Calculated properties

crystal & symmetry & system & theory & remark & isotropic part of the zinc-67 hyperfine coupling [MHz] & axial component (A∥ − A$_{iso}$)/2 of the ⁶⁷Zn hyperfine tensor [MHz] \\
\hline
zinc monoxide & - & O-site N, charge +2, spin 1/2, about Cs symmetry, nucleus: Zn with 4 O at 1.92 to 2.00 Å, 2.68 Å from the atom with the most spin & HSE06 & this charge is never the stable one; the isotropic part lacks core polarization & -5.40 & -0.43 \\
indium gallium zinc oxide & P2/m & Si-O pair ($\mathrm{Si_{Ga}}$–$\mathrm{O_{i}}$), Ga and Zn ordered in rows, charge 0, spin 1/2, about C1 symmetry, nucleus: Zn with 5 O at 2.00 to 2.28 Å, 2.36 Å from the atom with the most spin & HSE06 & this charge is never the stable one; the isotropic part lacks core polarization & -9.52 & 1.56 \\